Computed values

1. interstitial F at the coincidence interface of Al3Sc(111) with two sheets of graphene, most stable site, one solute atom per 0.87 nm², matched at 3:16 surface cells, rotated by 30°, graphene strained by 1.8% and 1.8%: r2SCAN+rVV10 (remark: an idealized interface, with no sites tried inside the graphene) shortest F-Al distance from the solute 1.80 Å, shortest F-Sc distance from the solute 2.09 Å, Bader charge of the F solute -0.94 e, Voronoi volume of the F solute 16.1 Å³
2. interstitial F at the Σ3 (112)[1-10] symmetric tilt grain boundary in L12 Al3Sc, most energetically favourable site, 1 impurity atom per 1.64 nm²: r2SCAN shortest F-Al distance from the solute 1.91 Å, shortest F-Sc distance from the solute 2.19 Å, Bader charge of the F solute -1.05 e, Voronoi volume of the F solute 14.1 Å³